First-principles data

KLuO2 (No. 194), (11-20) face, film thickness 6.7 Å by HISS+SOC -> electron affinity 0.8 eV
Ca3FeN3 (No. 63), (0 0 1) face, film thickness 5.0 Å by PBEsol+SOC -> magnetization M 0.4 μB/atom
MgTaRh2 (No. 139), (1 0 0) face, film thickness 6.3 Å by GGA-PBEsol -> theoretical E_g 0.0 eV
ZnCdSn2As4 (No. 1) by HSE -> theoretical E_g 0.5 eV
Sr6Cu5AgZn6 (No. 174) by WC (remark: doubtful: it includes the strain energy of another functional's geometry) -> enthalpy of formation -0.1 eV per atom
TaRu (No. 65) by r²SCAN -> N(E) within ~0.2 eV of E_F 0.796 states/eV per atom, Fermi-surface average of v_F 4.694 10⁵ m/s
HfNiCuIn (No. 164), neutral copper-on-nickel antisite defect (Cu_Ni), 32-atom simulation cell, with respect to the elemental phases by MACE-MPA-0 (machine-learned potential) -> formation energy 0.5 eV
Ca3TlN (Pm-3m), neutral Ca vacancy, 40-atom cell by HSE -> N(E) within ~0.4 eV of E_F 0.526 states/eV per atom
Au2AgIn (I-4m2), (100) surface, 10.2 Å film by MGGAC (remark: doubtful) -> N(E) within ~0.2 eV of E_F 0.283 states/eV per atom
Fe4Pd5 (No. 139) by r²SCAN -> N(E) within ~0.4 eV of E_F 0.817 states/eV per atom, near-E_F spin polarization -66.80 %, largest on-site spin moment 3.311 μ_B
Ca4PoTe3 (Pm-3m) by PET-MAD-S 1.6 (machine-learned potential) -> Hill-averaged shear modulus G_H 26.05 GPa, Young's modulus E in the Hill approximation 64.18 GPa, Γ-point frequency of the computational cell's topmost phonon branch 165.8 cm-1, mixing enthalpy with respect to Fm-3m CaPo and Fm-3m CaTe 3.055 meV/atom, VRH Poisson's ratio 0.232, polycrystalline P-wave velocity 3.975 km s⁻¹
LiCaBi (No. 62), (0 0 1) face, film thickness 12.6 Å by HSE -> electron affinity 2.0 eV
BaSrAl4Ge4 (No. 65) by HSE (remark: doubtful: it includes the strain energy of another functional's geometry) -> enthalpy of formation -0.4 eV per atom
Ti3C2Si (No. 194) by SCAN+rVV10 -> N(E) within ~0.4 eV of E_F 0.293 states/eV per atom
In4AlN5 (No. 8) by GGA-PBEsol -> bulk modulus B 146 GPa
Ba2ScPd4Sn3 (No. 115), neutral scandium-on-palladium antisite defect (Sc_Pd) (site 3 of 3), supercell of 30 atoms by r²SCAN -> avg. 1NN radial relaxation around the defect (+ outward, − inward) 0.152 Å, largest host-atom relaxation distance 0.427 Å